First-principles data

- cadmium telluride (CdTe), under biaxial strain of +2.4% in the (001) plane, other dimensions fixed: GGA-PBEsol average nearest-neighbor distance 2.856 Å, minimum distance from Te to its nearest neighbors 2.856 Å, d_max from Te to its first coordination shell 2.856 Å
- TaW2Nb (F-43m), at the lattice parameters of TaW2Mo: GGA-PBEsol average nearest-neighbor distance 2.748 Å, ⟨dNN⟩ (Nb site, 8-fold coordination) 2.748 Å
- GeSi3 (P-4m2), under biaxial strain of -2.4% in the (001) plane, other dimensions fixed: r²SCAN average nearest-neighbor distance 2.332 Å, minimum distance from Si to its nearest neighbors 2.324 Å, d_max from Si to its first coordination shell 2.355 Å
- Ni3C (P6322), on the lattice of Ni3N: GGA-PBEsol average nearest-neighbor distance 1.867 Å, ⟨dNN⟩ (C site, 6-fold coordination) 1.867 Å